| crystal | system | theory | remark | initial-state Si 2p binding energy shift due to the defect, for a single atom 3.7 Å from the defect centre [eV] | initial-state Si 2p BE shift due to the defect for the atom with the 3rd highest of 3 distinct values 3.8 Å from its center [eV] | initial-state Si 2p binding-energy shift caused by the defect (mean over 2 atoms 3.8 Å from the defect's centre, the 2nd highest in value of 3 sorts there) [eV] | initial-state Si 2p binding-energy shift caused by the defect (mean over 2 atoms 3.8 Å from the defect's centre, the highest in value of 3 sorts there) [eV] | initial-state Si 2p BE shift due to the defect for the atom with the 3rd highest of 3 distinct values 3.9 Å from its center [eV] | defect-induced Si 2p XPS binding energy shift in the initial-state approximation for an atom located 3.9 Å from the center of the defect, ranked 2nd of the 3 types there in descending order of value [eV] |
|---|---|---|---|---|---|---|---|---|---|
| SiO2 on Si(001) (model 3) | Si vacancy (charge +1; spin moment 1 μB; 4.8 Å into the Si from the interface; nearest its centre are Si at 1.9 Å, Si at 2.0 Å and Si at 2.4 Å) in a stack | PBEsol on HSE06 geometries | atoms' shifts narrowly missed their lab check; one small model of the interface | 0.20 | 0.13 | 0.21 | 0.33 | 0.10 | 0.28 |